Simulation summary

When the band of the S-H stretch of weakly hydrogen-bonded SH2 bonded to Zn (the 2nd highest in wavenumber of 3 such; one mode per cell) at the reacting site before the step S-H* + SiMe3(NMe2) → S-SiMe3* + HNMe2 on zinc-blende ZnS(110) with 1 ML of H2S (one per surface Zn), one-third dissociated into SH and H (1.2 nm² cell) is calculated with r2SCAN+rVV10 (remark: not checked against measurements), the absolute IR intensity A per cell (E-field perpendicular to the surface) is 23 km/mol.
When the band of the symmetric N-C stretch of CH2 bonded to C and N (mixed with the rock of CH3 bonded to C; C-C stretch of CH3 bonded to C; one mode per cell) at the reacting site after the step O-H* + Hf(NEt2)4 → O-Hf(NEt2)3* + HNEt2 on α-cristobalite SiO2(101) slab bearing 4.9 single silanols (≡Si-OH) per square nanometer of surface (1.6 nm² cell) is calculated with r2SCAN+rVV10 (remark: not checked against measurements; the product may have lower forms), the absolute IR intensity A per cell (E-field perpendicular to the surface) is 3.2 km/mol.
When the band of the rock of CH3 bonded to Si (mixed with the bend of OH bonded to two Al; the highest in wavenumber of 3 such; 3 modes per cell) at the reacting site before the step O-SiMe3* + TiCl4 → O-TiCl3* + SiMe3Cl (earlier: SiMe3(NMe2) binds at O-H and loses NMe2 as HNMe2) on α-Al2O3(0001) (hydroxylated, bridging OH: 15.3 nm⁻²) (1.4 nm² cell) is calculated with GGA-PBEsol (remark: not checked against measurements; rough, from few k-points), the in-plane infrared intensity I_x + I_y per cell is 230 km/mol.
When the band of the Zn-O stretch of OH bonded to Zn (4 modes per cell) on hydroxylated wurtzite ZnO(10-10), with 3.0 terminal OH, 3.0 bridging OH and 3.0 H2O per nm² (1.3 nm² cell) is calculated with GGA-PBEsol (remark: not checked against measurements), the absolute IR intensity A per cell (E-field perpendicular to the surface) is 50 km/mol.
We ran GGA-PBEsol on the band of the skeletal bend at N bonded to two C and Si (mixed with the motion of the slab's own bonds; one mode per cell) at the reacting site after the step HfCp(NMe2)3 → Hf(C5H5)(NMe2)2* + NMe2* on adsorbate-free Si(100) with tilted dimers in a p(2×2) arrangement (1.2 nm² cell) (remark: not checked against measurements; the product may have lower forms; rough, from few k-points) and found that its in-plane infrared intensity I_x + I_y per cell is 8.8 km/mol.
We ran rev-vdW-DF2 on the band of the In-O stretch of OH bonded to Ga and In (mixed with the Ga-O stretch of OH bonded to Ga and In; one mode per cell) at the reacting site after the step O-H* + AlMe3 → O-AlMe2* + CH4 on a-InGaZnO4 with 6.9 surface OH sites per nm² (1.2 nm² cell) (remark: not checked against measurements; one small patch, and a learned potential made the glass; the product may have lower forms; less sure, as it couples to atoms that were held) and found that its absolute IR intensity A per cell (E-field perpendicular to the surface) is 2.3 km/mol.
We ran rev-vdW-DF2 on the band of the symmetric N-H stretch of weakly hydrogen-bonded NH2 bonded to Ga (2 modes per cell) at the reacting site before the step N-H* + SiMe3(NMe2) → N-SiMe3* + HNMe2 on GaN(10-10) slab with a single H adsorbed on every top-layer N and a single NH2 on every top-layer Ga (1.0 nm² cell) (remark: not checked against measurements) and found that its absolute IR intensity A per cell (E-field perpendicular to the surface) is 0.0 km/mol.
When the band of the C-C stretch of CH bonded to two C and W (mixed with the bend of CH bonded to two C and three W; the lower in wavenumber of 2 such; 2 modes per cell) at the reacting site after the step RuCp2 → Ru(C5H5)* + C5H5* on bare tungsten (110) substrate (1.1 nm² cell) is calculated with rev-vdW-DF2 (remark: not checked against measurements; the product may have lower forms), the absolute IR intensity A per cell (E-field perpendicular to the surface) is 2.2 km/mol.
We ran GGA-PBEsol on the band of the rock of NH2 bonded to Si (mixed with the motion of the slab's own bonds; 7 modes per cell) at the reacting site before the step N-H* + HfI4 → N-HfI3* + HI on β-Si3N4(0001) with 6.0 NH2/nm² and 6.0 NH/nm² (1.5 nm² cell) (remark: not checked against measurements) and found that its absolute IR intensity A per cell (E-field perpendicular to the surface) is 6.1 km/mol.
We ran GGA-PBEsol on the band of the antisymmetric deformation of CH3 bonded to O (2 modes per cell) at the reacting site before the step OMe* → H2C=O* + H* (earlier: OMe is adsorbed alone) on bare molybdenum (110) substrate (1.1 nm² cell) (remark: not checked against measurements) and found that its absolute IR intensity A per cell (E-field perpendicular to the surface) is 0.0 km/mol.
When the band of the bend of OH bonded to two Hf (the 2nd highest in wavenumber of 3 such; 4 modes per cell) on hydroxylated monoclinic HfO2(001) slab carrying 7.6 bridging OH groups per square nanometer (1.1 nm² cell) is calculated with rev-vdW-DF2 (remark: not checked against measurements), the absolute IR intensity A per cell (E-field perpendicular to the surface) is 110 km/mol.
When the band of the antisymmetric N-H stretch of weakly hydrogen-bonded NH2 bonded to Al (6 modes per cell) at the reacting site before the step N-H* + HfCl4 → N-HfCl3* + HCl on AlN(10-10) slab with a single H adsorbed on every top-layer N and a single NH2 on every top-layer Al (0.9 nm² cell) is calculated with r2SCAN+rVV10 (remark: not checked against measurements), the absolute IR intensity A per cell (E-field perpendicular to the surface) is 1.8 km/mol.
When the band of the Mo-O stretch of O bonded to Mo (one mode per cell) at the reacting site before the step MoO2Cl* → MoO2* + Cl* (earlier: MoO2Cl2 dissociates at its bond to Cl) on bare anatase TiO2(101) (1.2 nm² cell) is calculated with r2SCAN+rVV10 (remark: not checked against measurements), the absolute IR intensity A per cell (E-field perpendicular to the surface) is 53 km/mol.
When the band of the umbrella of CH3 bonded to Ru and Si (2 modes per cell) at the reacting site after the step SiHMe3 → SiMe3* + H* on bare ruthenium (0001) substrate (1.0 nm² cell) is calculated with GGA-PBEsol (remark: not checked against measurements; the product may have lower forms), the absolute IR intensity A per cell (E-field perpendicular to the surface) is 5.7 km/mol.
When the band of the Ge-H stretch of GeH bonded to three Si (one mode per cell) at the reacting site before the step O-H* + MoO2Cl2 → O-MoO2Cl* + HCl on Si0.5Ge0.5(100) decorated with OH on each dimer's Si atom and H on its Ge atom, zigzag along the row (1.2 nm² cell) is calculated with GGA-PBEsol (remark: not checked against measurements; one random arrangement of the alloy), the absolute IR intensity A per cell (E-field perpendicular to the surface) is 33 km/mol.
We ran rev-vdW-DF2 on the band of the bend of OH bonded to three La (the highest in wavenumber of 4 such; one mode per cell) at the reacting site before the step O-H* + O-HfCl3* → (O)2HfCl2* + HCl (earlier: HfCl4 binds at O-H and loses Cl as HCl) on hydroxylated hexagonal La2O3(0001), with 10.0 OH per nm² (1.2 nm² cell) (remark: not checked against measurements; one of several forms of this termination) and found that its absolute IR intensity A per cell (E-field perpendicular to the surface) is 0.3 km/mol.
We ran rev-vdW-DF2 on the band of the antisymmetric Ru-C stretch of CH bonded to two C and Ru (4 modes per cell) at the reacting site after the step RuCp2 → C10H9Ru* + H* (RuCp2 dissociates at a C-H bond of a ring) on p(2×2)-O on Ir(111) at a quarter monolayer in fcc hollows (1.0 nm² cell) (remark: not checked against measurements; the product may have lower forms) and found that its absolute IR intensity A per cell (E-field perpendicular to the surface) is 13 km/mol.
We ran GGA-PBEsol on the band of the bend of OH bonded to two Zr (the higher in wavenumber of 2 such; one mode per cell) at the reacting site before the step O-H* + O-HfCl3* → (O)2HfCl2* + HCl (earlier: HfCl4 binds at O-H and loses Cl as HCl) on hydroxylated monoclinic ZrO2(-111) slab carrying 4.5 bridging OH groups per square nanometer (1.3 nm² cell) (remark: not checked against measurements) and found that its absolute IR intensity A per cell (E-field perpendicular to the surface) is 0.3 km/mol.
When the band of the wag of GeH2 bonded to two Ge (mixed with the twist of GeH2 bonded to two Ge; 2 modes per cell) at the reacting site before the step H* + H* → H2(g) (with both atoms from the first of two neighbouring top atoms that aren't dimerised (GeH-H and GeH-H); each site atom also has an outer H) on Ge(001)-(2×1):H surface (2.6 nm² cell) is calculated with rev-vdW-DF2 (remark: not checked against measurements), the absolute IR intensity A per cell (E-field perpendicular to the surface) is 0.0 km/mol.
We ran r2SCAN+rVV10 on the band of the C-H stretch of CH bonded to three Si (2 modes per cell) at the reacting site before the step H* + H* → H2(g) (at two neighbouring atoms of a step's edge (C-H and C-H); with very narrow terraces) on stepped 4H-SiC(0001) (bilayer steps, H-covered) (2.6 nm² cell) (remark: not checked against measurements) and found that its absolute IR intensity A per cell (E-field perpendicular to the surface) is 0.0 km/mol.